DFT results

* yttrium on the hafnium site near the interface of a-HfO2 on a-InGaZn4O7, 0.7 Å from interface 1 in a-HfO2, coordinated by 5 O: HSE06 (remark: one site in one model; a metastable level; involves a charge at which the stack's own anions bond to each other; this method missed its lab check) ε(+1/0) − E_VBM, a-InGaZn4O7 1.72 eV, EC − Et (+1/0, a-InGaZn4O7) 0.76 eV, ε(+1/0) − E_VBM, a-HfO2 1.44 eV, EC − Et (+1/0, a-HfO2) 4.11 eV